Computed values

According to r2SCAN molecular dynamics, a primary knock-on indium atom in GaInAs2 (CuAu-ordered ZB, knock-on atom with 4 As neighbours, 144-atom box at 0 K, recoil direction [-0.48 -0.73 1], 14° off the nearest bond, undeflected path passing 0.6 Å from the As atom 2.5 Å ahead, single 10.9 eV recoil run) has a final number of arsenic vacancies (V_As) of 1, a final number of gallium vacancies (V_Ga) of 0.00, a final number of indium vacancies (V_In) of 0.00, a number of displaced atoms remaining (interstitial, off-site or antisite) of 2, a like-atom replacement count of 0.00 and a final distance of the primary recoil atom from its original lattice site of 0.8 Å.